First-principles data

copper magnesium platinum oxide (CuMgPtO₄) (Imma, orthorhombic) / HSE06 hybrid DFT / calculated direct gap Eg^dir: 3.23 eV / calculated electronic band gap Eg with SOC included: 3.14 eV